With rev-vdW-DF2, we obtain for Pb₂MoHfS₄ (space group P-6m2) (+4.5% [1-100] uniaxial strain) an atomic volume of 23.0 Å^3/atom. Calculations on SnHfSe₂Te₂ (space group Pm) with rVV10 yield a near-Fermi-level density of states (DOS, window half-width ≈ 0.2 eV) of 0.233 states/eV per atom. Calculations on a sheet of ZnCdP2S6 (+1% biaxial strain in its plane) with DFT (PBE) yield an avg. NN distance rNN of 2.181 Å, an out-of-plane distance between the outermost atoms of 3.302 Å, a shortest S–neighbor distance in the first coordination shell of 2.055 Å and a maximum first-shell S–neighbour separation r_max of 2.055 Å. Calculations on Zn₅MgSe₆ (space group P3m1) ((10-10)-plane biaxial strain: +0.8%) with HSE06@PBE yield a calculated Eg (direct) of 2.536 eV. With DFT (PBEsol), we obtain for MgScGaO4 (space group R3m) (+1.5% biaxial strain in the (0001) plane) an average electron effective mass of 0.41 m_0. Calculations on GeTeO₄ (space group Cmmm) (P = 10 GPa) with PBE+SOC yield a harmonic average of the effective mass of holes over crystal directions of 0.569 m_0. Calculations on a 2D sheet of molybdenum disulfide (MoS₂) with PBE+SOC (remark: doubtful: the result may have an error that comes from the set-up or the analysis) yield an average electron effective mass of 0.46 m_0. Calculations on tungsten phosphide (WP) (space group P-6m2) (+3% biaxial strain in (0001), no Poisson relaxation) with PET-OMat-S (machine-learned potential) (remark: without LO-TO splitting) yield a top zone-centre optical mode of 363 1/cm. With PET-OMat-S+D3(BJ) (machine-learned potential), we obtain for InGaSeTe (space group P-6m2) an incompressibility of 28 GPa. With PET-OMAD-S (machine-learned potential), we obtain for Au₂YSi₂ (space group I4/mmm) an atomic volume of 18.0 Å^3/atom. With DFT (LDA), we obtain for K2SnCl6 (space group Fm-3m) (+1.2% uniaxial strain along [110]) a ρ of 3.038 g cm⁻³, an avg. NN distance rNN of 2.634 Å, a shortest Cl–neighbor distance in the first coordination shell of 2.412 Å, a maximum first-shell Cl–neighbour separation r_max of 2.418 Å and an average lateral strain of -0.342 %. Measurements on unstrained K2SnCl6 (cubic, Fm-3m) find a density of 2.71 g/cm³. Calculations on SiGe (space group Pmma) ((001)-plane biaxial strain: -1%) with HSE06@PBE yield a calculated energy band gap of 0.82 eV. When Si0.5Ge0.5 (alloy, amorphous) is measured, the optical gap is 1.45 eV (film, hydrogenated a-Si,Ge:H, about 50 at.% Ge, glow discharge, Tauc plot).